{"formula": "Ga5IrSc3", "sg": "P31m", "case": "point defect Ir_Sc⁰, vs. pure elements, 27 atoms/cell", "xc": "HSE06", "remark": "doubtful: it includes the strain energy of another functional's geometry", "defect formation energy [eV]": 2.51}
{"formula": "CdAs2", "sg": "P21/c", "xc": "r2SCAN", "lattice constant a [Å]": 9.933, "lattice constant b [Å]": 8.051, "lattice constant c [Å]": 8.459, "density [g/cm³]": 5.272, "mean distance to the nearest neighbour [Å]": 2.498, "β of the conventional cell [°]": 102.4, "observed": "CdAs2 (I4122): density 5.8 g/cm³ (directly measured)"}
{"formula": "Ga2Al3InPAs5", "sg": "Cm", "xc": "r2SCAN", "volume [Å³ per atom]": 23.3}
{"formula": "Al6NiCu3Pt6", "sg": "I4mm", "xc": "PET-OMat-S (machine-learned potential)", "energy of formation [eV per atom]": -0.50}
{"formula": "Cr3Rb2CsSe6", "sg": "Cm", "xc": "r2SCAN+rVV10", "energy of formation [eV per atom]": -1.10}
{"formula": "In2AlGa5As6Sb2", "sg": "Pm", "case": "close pair", "xc": "r2SCAN", "shortest distance between the two Al atoms [Å]": 4.161}
{"formula": "In3MgSr4", "sg": "R-3m", "xc": "HSE06", "density of states within about 0.4 eV of the Fermi level [states/eV per atom]": 0.507}
{"formula": "PdTiGe", "sg": "P-62m", "xc": "r2SCAN", "energy of formation [eV per atom]": -0.72}
{"formula": "Ga4HgP4Se", "sg": "Cm", "case": "point defect As_P (site 1 of 4), on 1 of 12 sublattice sites", "xc": "r2SCAN", "lattice constant a [Å]": 6.783, "lattice constant b [Å]": 3.917, "lattice constant c [Å]": 16.60, "mean distance from the doped site to its 4 nearest neighbours [Å]": 2.465, "change in volume per atom [%]": 0.816}
{"formula": "Sc2CF2", "sg": "P-3m1", "xc": "PET-MAD-S 1.6+D3(BJ) (machine-learned potential)", "energy of formation [eV per atom]": -2.75}
{"formula": "CuMgSTe", "sg": "Cc", "xc": "SevenNet-0 (machine-learned potential)", "remark": "doubtful: it relaxed to a cell whose proportions differ from the given one's by over 8%", "energy of formation [eV per atom]": -0.57}
{"formula": "Ga2Zn5La", "sg": "Immm", "xc": "PBEsol", "density of states within about 0.4 eV of the Fermi level [states/eV per atom]": 0.281}
{"formula": "Ti2PbO5(100) surface", "sg": "Pmmn", "case": "slab thickness = 5.6 Å", "xc": "WC", "ionization potential [eV]": 5.21}
{"formula": "PbLi2GeCl6", "sg": "R3", "case": "point defect Ge_Cl⁰ (site 2 of 2), cell size N_atoms = 40", "xc": "HSE06", "mean outward shift of the defect site's first shell of neighbours [Å]": 0.166, "largest shift of a host atom [Å]": 1.210}
{"formula": "Co2ZrP2(11-20) surface", "sg": "P-3m1", "case": "slab thickness = 3.6 Å", "xc": "r2SCAN", "mean distance to the nearest neighbour [Å]": 2.232, "distance between the film's outermost nuclei [Å]": 2.056, "shortest distance between two atoms [Å]": 2.132}
{"formula": "Sc2Se3 (scandium(III) selenide)", "sg": "R-3m", "case": "isolated sheet, 1-layer-thick film", "xc": "TASK", "ionization potential [eV]": 6.88}
{"formula": "Pb4AgLi3Te4F4", "sg": "I-42m", "xc": "PBEsol", "volume [Å³ per atom]": 21.4}
{"formula": "wolframite nickel tungstate(010) surface", "case": "slab thickness = 16.9 Å", "xc": "HSE06", "remark": "not the ground state", "ionization potential [eV]": 9.11}
{"formula": "VTi2Si6(001) surface", "sg": "C222", "case": "slab thickness = 12.9 Å", "xc": "r2SCAN", "mean distance to the nearest neighbour [Å]": 2.519, "distance between the film's outermost nuclei [Å]": 10.89, "shortest distance between two atoms [Å]": 2.498}
{"formula": "MgZnSi2O6", "sg": "C2/c", "case": "(001) surface, 9.9 Å film", "xc": "r2SCAN+D3(BJ)", "surface energy [J/m²]": 1.54}
{"formula": "α-titanium aluminum carbide 312", "case": "point defect Cl_C, on 1 of 16 sublattice sites", "xc": "r2SCAN", "substitution energy [eV]": 1.68}
{"formula": "Tl2Pd(101) surface", "sg": "I4/mcm", "case": "slab thickness = 8.7 Å", "xc": "HSEsol+SOC", "theoretical band gap [eV]": 0.00, "observed": "bulk Tl2Pd (C16, I4/mcm): band gap 0 eV (a metal, no gap)"}
{"formula": "NaLi2InF6", "sg": "R3", "case": "neutral Li vacancy (site 2 of 2), 40-atom cell", "xc": "PBEsol", "net spin moment of the cell [μB]": 1, "largest spin moment on one atom [μB]": 0.074}
{"formula": "HfPdNiAl", "sg": "P63mc", "xc": "PBEsol", "elastic constant C33 [GPa]": 267.1, "elastic constant C44 [GPa]": 58.38, "Poisson's ratio (Hill average)": 0.333, "longitudinal speed of sound in a polycrystal [km/s]": 5.010, "transverse speed of sound in a polycrystal [km/s]": 2.505, "elastic Debye temperature [K]": 336.7}